Computed values

optB88-vdW gives TlCdInI$_{2}$Br$_{4}$ (space group C2, monoclinic) a ΔE$_{f}$ of -1.02 eV atom⁻¹.

RPA@r2SCAN gives ScVF6 (space group Fm-3m) a ΔE$_{f}$ of -3.63 eV atom⁻¹.

r²SCAN gives LaPt$_{4}$Zn$_{2}$ (space group I4/mmm, tetragonal) a ΔE$_{f}$ of -0.72 eV atom⁻¹.

PBEsol gives Zn$_{4}$OTeS$_{2}$ (space group P$\bar{4}$2m, tetragonal) a ΔE$_{f}$ of -0.72 eV atom⁻¹.

rVV10 predicts that FrInTe$_{2}$ (space group P6$_{3}$/mmc, hexagonal) has a ΔE$_{f}$ of -0.56 eV atom⁻¹.

PBEsol predicts that FrPtCl$_{6}$ (space group R$\bar{3}$m, rhombohedral) has a ΔE$_{f}$ of -0.83 eV atom⁻¹.

LDA gives Sr$_{3}$Hf$_{2}$PbO$_{9}$ (space group P$\bar{3}$m1, trigonal) a ΔE$_{f}$ of -3.11 eV atom⁻¹.

HSE06 predicts that Ge$_{3}$Sn$_{3}$S$_{2}$Se$_{4}$ (space group P$\bar{3}$m1, trigonal) (remark: doubtful: it includes the strain energy of another functional's geometry) has a ΔE$_{f}$ of -0.23 eV atom⁻¹.